Calculated properties

HfZrO4 in Pc, La on Zr's site next to Y on Hf's site, an ordered alloy, in its lowest form at each charge by r2SCAN meta-GGA (remark: the pair may not be bound; not checked against measurements) -> ε(0/−2) − E_v 0.27 eV, pressure derivative of the (0/-2) level position above the valence-band maximum 3 meV/GPa, d[E_C − ε(0/-2)]/dP 10 meV/GPa
Ag_i in amorphous Si₃N₄, mean over cells' lowest sites by DD-PBE0 on r²SCAN geometries (remark: not checked against measurements; a learned potential made the glass; the guest binds to a flaw of the glass in some cells; a charge between them is left out, as it didn't stay on the guest) -> ε(+1/−1) − E_v 2.88 eV
HfO2 in P42/nmc, Rh on Hf's site by G₀W₀@r²SCAN + r²SCAN relaxation energies (remark: less sure for a partly filled d or f shell; the host's gap may be too narrow; not converged with the cell's size; not checked against measurements) -> ε(0/−1) − E_v 2.69 eV
monoclinic ZrO₂, Ge_{Zr}–Ge_{Zr} center, in its lowest form at each charge by r2SCAN meta-GGA (remark: its two charges lie on unlike sites or axes; not checked against measurements) -> ε(+1/0) − E_v 0.19 eV, pressure derivative of the (+1/0) level position above the valence-band maximum 15 meV/GPa, d[E_C − ε(+1/0)]/dP -14 meV/GPa
4H-SiC in No. 186, As_{Si}–Mg_{Si} center, in its lowest form at each charge by HSE06 hybrid DFT (remark: its two charges lie on unlike sites or axes; not checked against measurements) -> ε(+1/0) − E_v 0.42 eV, pressure derivative of the (+1/0) level position above the valence-band maximum 0 meV/GPa, d[E_C − ε(+1/0)]/dP 2 meV/GPa
diamond-cubic Ge in No. 227, Bi_{Ge}–S_{Ge} center, in its lowest form at each charge by DD-r²SCAN -> ε(+1/−1) − E_v 0.60 eV, pressure derivative of the (+1/-1) level position above the valence-band maximum 1 meV/GPa, d[E_C − ε(+1/-1)]/dP 47 meV/GPa
an adatom of Hf on free-standing monolayer 2H-MoSe2 by HSE06 hybrid DFT (remark: the same atoms are lower as another defect; a charge is only barely stable; such values missed their lab check) -> ε(0/−1) − E_v 1.85 eV, E_c − ε(0/−1) 0.13 eV, vacuum-referenced (0/-1) charge transition level -3.88 eV
Ga₇AlAs₈ in No. 216, Ni_{Ga} defect, an ordered alloy, on the 4a site with 4 As neighbours at a mean 2.46 Å by HSE06 hybrid DFT (remark: spin-orbit coupling matters here, and is left out; less sure for a partly filled d or f shell; this method missed its lab check) -> ε(0/−1) − E_v 0.27 eV, E_c − ε(0/−1) 1.21 eV
adatom of Cl on free-standing puckered monolayer GeSe by r²SCAN+rVV10 (remark: such values missed their lab check) -> ε(+1/−1) − E_v 0.45 eV, E_c − ε(+1/−1) 1.15 eV, vacuum-referenced (+1/-1) charge transition level -4.53 eV
alpha-Al₂O₃, Ga_{Al}–Hᵢ center, net spin 1 μB at charge -2 and 0 μB at charge -3, in a metastable form at charge -3 by DD-r²SCAN (remark: the pair isn't bound at some charges) -> ε(−2/−3) − E_v 9.31 eV, E_c − ε(−2/−3) 0.84 eV
Mn_i in amorphous Si₃N₄, mean over cells' lowest sites by HSE06 on r²SCAN geometries (remark: not checked against measurements; a learned potential made the glass; the guest binds to a flaw of the glass in some cells; this method may prefer other sites) -> ε(+2/0) − E_v 2.07 eV
BN in No. 216, Bᵢ defect, net spin 0 μB at charge +1 and 1 μB at charge 0, in a metastable form at charge +1 by DD-r²SCAN -> ε(+1/0) − E_v 3.10 eV, E_c − ε(+1/0) 3.58 eV
rutile GeO2 in P42/mnm, Mo on Ge's site, net spin 2 μB at charge 0 and 3 μB at charge -1 by DD-r²SCAN -> ε(0/−1) − E_v 4.10 eV, E_c − ε(0/−1) 0.90 eV
wurtzite AlN in P63mc, S on N's site next to Ti on Al's site, in its lowest form at each charge by r2SCAN meta-GGA (remark: the pair may not be bound; not checked against measurements) -> ε(+2/+1) − E_v 2.21 eV, pressure derivative of the (+2/+1) level position above the valence-band maximum 6 meV/GPa, d[E_C − ε(+2/+1)]/dP 36 meV/GPa
zinc-blende ZnSe in F-43m, interstitial H, net spin 0 μB at charge +1 and 1 μB at charge 0 by HISS (remark: one charge is never the lowest (negative U); this method missed its lab check) -> ε(+1/0) − E_v 2.51 eV, E_c − ε(+1/0) 0.35 eV
cubic CeO₂, Ni_{Ce} defect by DD-RSH-CAM (remark: less sure for a partly filled d or f shell; r2SCAN misplaces the host's 4f levels; this method missed its lab check) -> ε(+1/0) − E_v 2.02 eV, E_c − ε(+1/0) 3.11 eV, ε(0/−2) − E_v 2.18 eV, E_c − ε(0/−2) 2.95 eV
InGaZnO₄ in No. 10, F_{O}–Li_{Zn} center, with its cations ordered, on the O site with 3 In + 1 Zn neighbours at a mean 2.12 Å, net spin 2 μB at charge +2 and 1 μB at charge +1 by HISS (remark: this method missed its lab check) -> ε(+2/+1) − E_v 0.43 eV, E_c − ε(+2/+1) 3.61 eV
GaAl₃P₄ in No. 215, H_{P} defect, an ordered alloy by G₀W₀@r²SCAN + r²SCAN relaxation energies (remark: a charge may not be stable; not converged with the cell's size; not checked against measurements) -> ε(0/−1) − E_v 2.39 eV, ε(−1/−2) − E_v 2.42 eV
α-GaN, Li_{Ga}–Mn_{Ga} center, in its lowest form at each charge by r2SCAN meta-GGA (remark: not checked against measurements) -> ε(−1/−2) − E_v 1.73 eV, pressure derivative of the (-1/-2) level position above the valence-band maximum 16 meV/GPa, d[E_C − ε(-1/-2)]/dP 20 meV/GPa
zinc-blende ZnS in No. 216, Pdᵢ defect by G₀W₀@r²SCAN + r²SCAN relaxation energies (remark: a lower state may be missing; less sure for a partly filled d or f shell; a charge may not be stable; the host's gap may be too narrow; not converged with the cell's size; not checked against measurements) -> ε(+2/+1) − E_v 0.35 eV
MgZnSe2 in P-4m2, N on Se's site, an ordered alloy by DD-RSH-CAM (remark: a lower state may be missing; this method missed its lab check) -> ε(+3/+1) − E_v 0.36 eV, E_c − ε(+3/+1) 3.40 eV, ε(+1/0) − E_v 0.61 eV, E_c − ε(+1/0) 3.15 eV, ε(0/−1) − E_v 0.95 eV, E_c − ε(0/−1) 2.80 eV
cubic La₂O₃, Pt_{La} defect, on the 24d site with 6 O neighbours at a mean 2.45 Å by G₀W₀@r²SCAN + r²SCAN relaxation energies (remark: spin-orbit coupling matters here, and is left out; less sure for a partly filled d or f shell; r2SCAN misplaces the host's 4f levels; a charge may not be stable; the host's gap may be too narrow; not converged with the cell's size; not checked against measurements) -> ε(+1/0) − E_v 2.00 eV, ε(0/−1) − E_v 2.13 eV
Ti on W's site in free-standing monolayer WSe2 (2H) under 2% biaxial tension by r²SCAN+rVV10 (remark: such values missed their lab check) -> ε(+1/0) − E_v -0.15 eV, E_c − ε(+1/0) 1.61 eV, vacuum-referenced (+1/0) charge transition level -5.59 eV, ε(0/−1) − E_v 0.63 eV, E_c − ε(0/−1) 0.82 eV, vacuum-referenced (0/-1) charge transition level -4.80 eV
monoclinic Ga₂O₃, S_{O}–Hᵢ center, on the O site with 3 Ga neighbours at a mean 1.91 Å, net spin 1 μB at charge +2 and 0 μB at charge +1 by HISS (remark: one charge is never the lowest (negative U); the pair isn't bound at some charges; this method missed its lab check) -> ε(+2/+1) − E_v 1.31 eV, E_c − ε(+2/+1) 4.09 eV